Computed values

| Formula | Case | Theory | Remark | Initial-state ΔBE(O 1s) vs. the O mean in the defect-free film [eV] | Initial-state contribution to the O 1s binding energy shift, referenced to the same atom with no defect present [eV] |
|---|---|---|---|---|---|
| InGaZnO4 in a low-density amorphous state at 5.24 g/cm³ | O atom (bonded to 3 Ga; 3.04 Å from the defect) at an O vacancy holding one H (charge -1; as H on metal; the missing O was bonded to 2 In and 1 Ga; nearest metals In at 1.6 Å, In at 2.0 Å, In at 2.9 Å, In at 3.5 Å and Ga at 3.5 Å) | r²SCAN | not checked against measurements; a learned potential made the glass; metals trap two of the electrons, and in HSE06 such forms are almost never as stable as charge +1; without the cell's charged background, about 0.2 eV higher per unit of positive charge; with the core hole its sign may differ | 0.77 | 0.14 |